Ti4AlN5 in R-3m | SevenNet-l3i5 (machine-learned potential) | lowest zone-center optical phonon frequency (negative if imaginary) 116.7 cm⁻¹
WMoS3O in Imma | r2SCAN | cell volume per atom 16 Å³ per atom